Calculated properties

With GFN1-xTB (tight binding), we obtain for orthorhombic ordered In₀.₈Al₀.₂N (Imm2, No. 44) (+2.4% uniaxial deformation along [010]) a lowest optical phonon frequency at Γ (imaginary shown as negative) of 62.03 1/cm.

Calculations on orthorhombic Cu2 Ru1 W1 (Cmcm, No. 63) with PBEsol yield a calculated bandgap of 0.00 eV.

With r2SCAN, we obtain for tetragonal La1 Pt2 Sc1 Zn1 (I-4m2, No. 119) a basal-plane ρe-ph at room temperature of 46.81 micro-ohm cm, a ρc (phonon-limited, 300 K) of 58.87 micro-ohm cm, an electron-phonon interaction constant lambda of 0.624 and an average distance an electron travels between collisions at room temperature of 3.328 nm.

Calculations on triclinic Bi1 In1 O8 Ta2 (P-1, No. 2) with N12 (remark: doubtful: it includes the strain energy of another functional's geometry) yield a heat of formation of -2.27 eV/atom.

With HSE06, we obtain for orthorhombic Ag1 K3 O2 Rb2 Te1 (Pmm2, No. 25) (+1% (100) biaxial strain) a calculated bandgap of 2.55 eV.

With PBEsol+DMFT, we obtain for VAgSi2 (P4/mmm) a highest long-lived on-site d-electron moment in the paramagnetic (PM) phase of 0.281 Bohr magnetons, a largest instantaneous d-shell magnetic moment of 1.834 Bohr magnetons and a mass enhancement m*/m of 1.221.

Calculations on rhombohedral As1 Au1 Sn1 (R3m, No. 160) with OFR2 yield a volume of 28.9 A^3/atom.

With r2SCAN+D3(BJ), we obtain for tetragonal In2 Se4 Sr1 (I422, No. 97) a volume of 28.9 A^3/atom.

Calculations on tetragonal Ac1 Cu1 O1 Te1 (P4/nmm, No. 129) with vdW-DF2 yield a volume of 24.2 A^3/atom.

Calculations on Cd5Hg2S6Se (Imm2) (+2% uniaxial strain along [100], other dimensions held) with r2SCAN yield an E_strain of 2.770 meV/atom and a σ (uniaxial, tension positive) of 1.688 GPa.

Calculations on Hg3STe2 (Cmc21) with PBEsol yield a heat of formation of -0.15 eV/atom.

Calculations on monoclinic Br4 K1 Na2 Tl1 (P2/m, No. 10) with HSE06 yield a calculated bandgap of 4.33 eV.

Calculations on monoclinic yttrium niobate (P2₁/c, No. 14) with PBEsol (remark: without LO-TO splitting) yield a highest phonon wavenumber at q = 0 (without LO–TO splitting) of 806 1/cm. When YNbO4 (M fergusonite (monoclinic), C2/c) is measured, the highest zone-centre phonon is 832 cm⁻¹ (Raman-active modes only, Raman spectroscopy).

Calculations on tetragonal As1 Ba1 Ga1 Rh2 (I4mm, No. 107) (-1% (100) biaxial strain) with PBEsol yield a volume of 20.2 A^3/atom.

With LDA, we obtain for tetragonal O5 Sr4 Zn1 (I4, No. 79) (remark: doubtful: it includes the strain energy of another functional's geometry) a heat of formation of -2.73 eV/atom.

With r2SCAN, we obtain for monoclinic Sn2 Sr1 Te3 (C2/m, No. 12) (remark: doubtful) a directionally averaged long-wavelength refractive index of 4.347.

Calculations on trigonal As2 Ba2 Sr1 (P-3m1, No. 164) with HSE06 (remark: without LO-TO splitting) yield a highest phonon wavenumber at q = 0 (without LO–TO splitting) of 143 1/cm.

With SevenNet-0 (machine-learned potential), we obtain for orthorhombic Cl1 H4 K5 (Immm, No. 71) a bulk elastic modulus of 17 GPa.

Calculations on tetragonal Be2 Ge1 P4 Sn1 (I-4, No. 82) (-1% (001) biaxial strain) with HSE06 yield a lattice strain Δd/d0 of the (001) planes of 0.721 %.

Calculations on orthorhombic potassium niobate (Amm2, No. 38) (-1.6% (010) biaxial strain) with DD-r2SCANH yield a calculated smallest direct gap of 5.129 eV.

With r2SCAN, we obtain for tetragonal N1 O2 Sr1 V1 (P4mm, No. 99) a volume of 12.5 A^3/atom.

Calculations on SrO2 (Cmcm) (+2.25% uniaxial strain along [001], other dimensions held) with r2SCAN yield a static k value of 7.0.

With PBEsol, we obtain for orthorhombic Al3 As2 N1 (Cmc2₁, No. 36) a static k value of 13.3.

With PBEsol, we obtain for trigonal Be6 O1 S5 (P31m, No. 157) a direction-averaged hole mass mh (harmonic mean) of 0.579 m₀, an ω_max(Γ) of the simulation cell of 677.3 1/cm, an energy relative to the composition-weighted average of BeO and BeS in their P63mc forms of 90.08 meV/atom, a Hill shear modulus of 72.46 GPa, a Young's modulus (Voigt–Reuss–Hill average) of 177.9 GPa and a VRH Poisson's ratio of 0.228.